Formula; Space group; System; Functional; Remark; Result
bare α-Al2O3(0001); -; recoil ejection of Al from the surface, kick 25° from the outward normal at a random open azimuth to the Al atom, which has 3 Al-O bonds to the surface and is outermost, 1.37 nm² cell at 0 K, one trajectory after a recoil of 18.42 eV; r²SCAN molecular dynamics; -; "upward displacement of the Al atom at 5.58 fs 0.57 Å; upward displacement of the Al atom at 10.81 fs 1.07 Å; upward displacement of the Al atom at 16.75 fs 1.56 Å; upward displacement of the Al atom at 23.59 fs 2.04 Å; upward displacement of the Al atom at 31.2 fs 2.51 Å; upward displacement of the Al atom at 41.18 fs 3.03 Å"
amorphous In2O3 (a-In2O3); -; "In atom (bonded to 6 O; 3.81 Å from the defect) at an O vacancy holding one H (charge +1; as H on metal; the missing O was bonded to 3 In; nearest metals In at 2.2 Å, In at 2.2 Å, In at 2.3 Å, In at 3.8 Å and In at 3.8 Å)"; r2SCAN; "such values missed their lab check, which had only other elements; a learned potential made the glass"; "¹¹⁵In C_Q 166 MHz; electric-field-gradient (EFG) asymmetry η 0.67"
AlN(10-10) with all outermost Al and N atoms singly capped by F and H respectively; -; etch step *AlF + *NH + HCl(g) → *AlF-Cl + *NH-H (HCl splitting its H-Cl bond over AlF and NH), in-plane cell area of 0.93 nm²; r²SCAN+rVV10; -; dipole change Δμ per cell along the outward surface normal (adsorbed-product state minus starting surface) -0.10 e Å
β-Si3N4(0001) with 6.0 NH2 and 6.0 NH per nm²; -; "etch step (*N)2SnF2 + HCl(g) → (*N)SnClF2 + *NH (HCl breaking the Sn-N back bond; once the site has reacted with 1 HF; Sn in place of the reacting Si atom; the site also has a dative bond to *NH2), 1.50 nm² cell"; transition-state theory on RPBE//r²SCAN+rVV10; "r2SCAN+rVV10 missed its lab check on barriers; a higher saddle may lie on the way"; "log10 of the forward rate per vacant site (s⁻¹) from the gas at a reactant partial pressure of 1 Torr and 250 °C -26.9; log10 of the forward rate per vacant site (s⁻¹) from the gas at a reactant partial pressure of 1 Torr and 600 °C -15.4"
Si2N2O layer on the (001) surface of silicon; -; "Si atom (bonded to 2 O at 1.58 to 1.59 Å and 2 N at 1.68 to 1.69 Å; 4.1 Å into the amorphous Si2N2O from the interface) in a stack"; HSE06; one small model of the interface; IAO atomic charge of silicon in the electronic ground state 1.66 e
gaseous trimethoxyborane (B(OMe)3); -; "C atom (bonded to 3 H and O; one of 3 alike), isolated molecule"; RPBE ΔSCF on r²SCAN+rVV10 geometries; -; "C 1s XPS binding energy on the vacuum scale with single-line experimental calibration 292.10 eV; XPS chemical shift of C 1s vs. C bonded to 4 H in CH4(g) 1.26 eV"
Al3Ti; I4/mmm, #139; D0₂₂ phase; RPBE on rescaled r²SCAN geometries; not checked against measurements; bulk ballistic conductance per unit area along [100] at 300 K 0.537 ×10¹⁵ S/m²
reaction Mo(PhEt)2* → Mo(cyclo[C(CHCH3)CHCHCHCHCH])(PhEt)* + H* on Mo(321); -; PhEt: ethylbenzene; RPBE//rev-vdW-DF2; "this method puts whole depositions too far uphill; close to its periodic image, so may depend on the cell's size"; energy of reaction with all species adsorbed separately -0.10 eV
bare, unpassivated amorphous InGaZnO4; -; C atom (bonded to 3 H and Zn) of intact adsorbed ZnMe2, surface coverage 0.86 nm⁻²; HSE06 ΔSCF on r²SCAN+rVV10 geometries; "not checked against measurements; one small patch, and a learned potential made the glass; at best metastable, as a reacted form is lower"; core-level C 1s binding-energy shift (relative to C bonded to 3 H and Zn in gaseous ZnMe2) -0.41 eV
monoclinic HfO2(-111) hydroxylated to 2.3 bridged and 2.3 terminal OH groups/nm²; -; "surface O atom (bonded to 3 Hf, and to Hf of the adsorbate; 1.4 Å below the adsorbate-free surface's top heavy atom) beside the adsorbed product of the step O-H* + O-Hf(NMe2)3* → (O)2Hf(NMe2)2* + HNMe2 (earlier: Hf(NMe2)4 binds at O-H and loses NMe2 as HNMe2), surface coverage 0.76 nm⁻²"; HSE06 ΔSCF on r²SCAN+rVV10 geometries; "its lab check passed, but had no case like this; the product may have lower forms"; "O 1s binding energy (referenced to the vacuum level of the adsorbate-free surface, calibrated to one measured line) 534.79 eV; XPS chemical shift of O 1s from the substrate component -0.41 eV"
V_O with 2 added H near the a-SiO2/a-InGaZnO4 interface; -; distance from interface 1 into the amorphous InGaZnO4: 1.3 Å; TASK; "one site in one model; shallow levels aren't counted; the passivant doesn't stay bonded at the defect; includes a wider rearrangement of the stack"; "stable defect charge at EF − EV = 0, with EV that of a-InGaZnO4 4 e; stable charge state at the CBM of amorphous InGaZnO4 2 e"
amorphous SiO2 with 4.1×10¹⁴ OH/cm²; -; "reaction MoOF4 → MoOF3* + F* at a full inhibitor layer of bis(dimethylamino)dimethylsilane (bound by SiMe2(NMe2)2 + H* → SiC4H12N* + C2H7N; 2.1 per nm²), supercell area of 1.45 nm²"; HSE06-D3(BJ)//r²SCAN+rVV10; "not checked against measurements; a product has no bond to the surface, and might desorb; one patch of a glass that a learned potential made; the slab has a lower form"; ΔE, separated reactants → adsorbed products -0.76 eV
gaseous Fe(PF3)⁻; -; quartet, anion of: (trifluorophosphine)iron; ωB97X-D3(BJ); -; "energy of zero-point vibrations 0.242 eV; ω_min (harmonic) 127 1/cm; largest harmonic wavenumber 764 1/cm"
amorphous ternary oxide containing indium and gallium in a mole ratio of 1 to 1; -; "In atom (with a share of the trapped electrons; neighbours O at 2.16, 2.20, 2.24, 2.25 and 2.30 Å; nearest metal Ga at 2.95 Å; 3.12 Å from the defect) at an O vacancy holding one H (charge -1; as H on metal; the missing O was bonded to 1 In and 2 Ga; nearest metals Ga at 1.9 Å, Ga at 2.0 Å, In at 2.2 Å, In at 3.1 Å and Ga at 3.2 Å)"; r2SCAN; "not checked against measurements; a learned potential made the glass; it may ionize in a larger cell; metals trap two of the electrons, and in HSE06 such forms are almost never as stable as charge +1; without the cell's charged background, about 0.2 eV higher per unit of positive charge; with the core hole its sign may differ"; "In 1s XPS binding energy shift (initial-state approximation) referenced to the mean of all In sites in the defect-free film 0.45 eV; initial-state In 1s core-level binding energy shift relative to the same atom in the defect-free structure -0.16 eV"
Li2RhAl; F-43m; -; r²SCAN with spin–orbit coupling; not checked against measurements; "AFS (sum of spin-up and spin-down) 31.6 Å⁻²; vF (Fermi-surface average) 8.74 ×10⁵ m/s; density of states at the Fermi level 0.304 states/(eV atom)"
cassiterite (SnO2); -; defect pair of a missing O atom and a missing Sn atom, charge -1, spin 1/2, about C1 symmetry, nucleus: O with 2 Sn at 2.07 to 2.09 Å, with the most spin; HSE06; -; "isotropic ¹⁷O HFCC -50.8 MHz; anisotropic ¹⁷O hyperfine coupling constant b (A∥ = a + 2b) -134 MHz; eQV_zz/h at the ¹⁷O nucleus -14.3 MHz; EFG asymmetry (Vxx − Vyy)/Vzz 0.68; net unpaired spin inside the atomic Voronoi polyhedron 0.918 electrons; s-projected spin magnetization within the atom's PAW sphere 0.013 electrons"
SiN(CH3)2 adsorption on Si-terminated MnP-type RhSi(011), axes ordered b < a < c; -; -; RPBE//rev-vdW-DF2; the same calculation in rev-vdW-DF2 missed its lab check; ΔE_form (ref. CH4(g), NH3(g), SiH4(g), H2(g)) 1.77 eV
(Sc + W)-doped rutile TiO2 (8-f.u. cell, Ti sites substituted with 2 Sc and 1 W); -; most stable configuration found, fully relaxed cell, orthorhombic Imm2; HSE06 on r²SCAN+rVV10 geometries; not checked against measurements; theoretical band gap Eg 3.38 eV
non-crystalline Hf2Si2O5N2; -; reaction Si-O + H2O → Si-OH + H-O of one molecule with one Si-O bond, at one 1.64 Å bond picked for a low transition state, with the attacked Si bonded to 3 O and 1 N, and the leaving O to 1 Si and 2 Hf at angles of 90° and 138° to the bond, in the product; r²SCAN+rVV10; "a learned potential made the glass; other bonds change too; the attacked bond doesn't fully break"; "Bader effective charge of the Si being attacked 3.20 e; leaving O Bader charge -1.44 e; Bader charge of the molecule-derived O -1.40 e; atoms-in-molecules (AIM) net charge of the transferred hydrogen 0.65 e"
SiH3OC(CH3)(CHC(CH3)(O))(a) → SiH2OC(CH3)(CHC(CH3)(O))(a) + H(a) on NiSi (111) with Ni/Si termination; -; -; rev-vdW-DF2; "this method missed its lab check; the barrier may be too low, as DFT didn't follow the whole path"; apparent activation energy relative to the gas-phase reactant -1.97 eV
gas-phase dissociative ionization e⁻ + MoCpMe(CO) → MoCpMe⁺ + CO + 2 e⁻; -; -; PBE0-D3(BJ)//ωB97X-D3(BJ); "not checked against measurements; a ground state's spin is unsure"; thermochemical threshold at 0 K 7.81 eV
O/Ru(0001) with 23.8 O atoms nm⁻² adsorbed on the originally clean surface; -; removal of one surface atom as RuO(g), cell area 0.76 nm²; RPBE//r²SCAN+rVV10; "not checked against measurements; a rebuilt layer, which a real surface needn't reach; an upper bound; r2SCAN+rVV10's magnetism here may be an artefact"; minimum removal energy over the sites sampled, any ligands coming from the surface 3.92 eV
gaseous RuMeCl2; -; name: dichloro(methyl)ruthenium; B2GP-PLYP-D3(BJ)//ωB97X-D3(BJ); "not checked against measurements; a ground state's spin is unsure"; adiabatic ionisation potential (AIP) 9.01 eV
Mn at the Σ3 (112)[1-10] symmetric tilt grain boundary in fcc Rh; -; one solute atom per 0.71 nm²; r2SCAN; this method missed its lab check; segregation energy at the preferred site with respect to the substitutional position in bulk Rh (negative = exothermic) -0.04 eV
phosphosilicate glass with one P to eight Si (modelled as Si32P4O74); -; reaction Si-O + HCl → Si-Cl + H-O of one molecule with one Si-O bond, at one 1.63 Å bond picked for a low transition state, with the attacked Si bonded to 4 O, and the leaving O to 2 Si at an angle of 137° to the bond; r²SCAN+rVV10; "this method missed its lab check on reaction energies; the glass is a bond-switching model"; reaction energy ΔE referenced to the isolated molecule and the bare glass, negative if favorable 0.45 eV
Cu/1H-WSe2 monolayer with one upper-face Se monovacancy (one Cu atom, no substrate); -; -; r²SCAN+rVV10; "this method missed its lab check; the path crosses beside the opening"; "energy at the penetration transition state, referenced to the free atom 0.33 eV; ΔETS for passing through the sheet (ref. bulk Cu) 4.47 eV; ΔETS for passing through the sheet (ref. adatom on pristine sheet) 1.65 eV"
Ta(NH3)Br2(ads) → Ta(NH2)Br2(ads) + H(ads) on ε-TaN(10-11) (N termination); -; -; r²SCAN+rVV10//rev-vdW-DF2; the same calculation in rev-vdW-DF2 missed its lab check; reaction barrier measured from the adsorbed reactant 0.95 eV
gaseous Ni(mmp)2; -; mmp: 1-methoxy-2-methyl-2-propoxo; PBE0-D3(BJ); -; "dipole moment μ 0.01 D; ε_HOMO -6.21 eV; theoretical ΔE_HOMO-LUMO 5.06 eV; E_ZPE 836.9 kJ/mol; entropy at 298 K and standard pressure 584 J/(mol K); calculated harmonic wavenumber of the strongest IR absorption band 1002 1/cm"
amorphous In-Ga-Zn oxide (In:Ga:Zn = 2:1:1); -; "O atom (bonded to 2 Ga and 2 Zn; 3.19 Å from the defect) at an O vacancy (charge 0; the missing O was bonded to 2 Ga and 1 Zn; nearest metals Ga at 1.4 Å, Ga at 1.5 Å, Zn at 2.1 Å, Ga at 2.8 Å and Ga at 3.7 Å)"; HSE06 on r²SCAN geometries; "such values missed their lab check; a learned potential made the glass"; ¹⁷O quadrupole coupling constant (C_Q) -3.43 MHz
the hcp Ru(0001) / CsCl-type ScAl(110) junction; -; listed from the bottom up, matched at 10:4 surface cells, strained by up to 0.9%, each crystal's close-packed rows turned from the last one's by 6°; r2SCAN; an idealized interface; "electrons lost per unit area by the lower Ru (Bader analysis, negative if gained) -9.2 e/nm²; Q_Bader/A of the upper ScAl 9.2 e/nm²"
bare C54 TiSi2(001) surface; -; reaction RuCpEt(CO)2 → Ru(C5H5)Et(CO)* + CO* (RuCpEt(CO)2 = dicarbonyl(cyclopentadienyl)(ethyl)ruthenium), supercell area of 1.57 nm²; RPBE//r²SCAN+rVV10; "not checked against measurements; other bonds change too; the slab has a lower form"; ΔE, separated reactants → adsorbed products 0.04 eV
the gas-phase oxidative addition Rh(MeCp) + H2O → RhH(MeCp)(OH); -; -; PW6B95-D3(BJ)//ωB97X-D3(BJ); the same calculation in ωB97M-V missed its lab check on activation energies; TS enthalpy relative to isolated reactants (triplet surface, T = 298 K) 45.5 kJ/mol